First-principles data

TlPuVCl6 (P-31c) was studied in r2SCAN+U, where its magnetic moment equals 0.0 μB/atom.
CuPdSe (C2/m) was studied in r²SCAN, where its ωp equals 3.83 eV, its RMS Fermi velocity equals 4.23 ×10⁵ m/s, its ρ·λ equals 15.2 ×10⁻¹⁶ Ω m², its lowest Drude plasma frequency equals 3.39 eV, its maximum plasma energy ħω_p equals 4.47 eV and its ρλ along the most favorable axis equals 12.5 ×10⁻¹⁶ Ω m².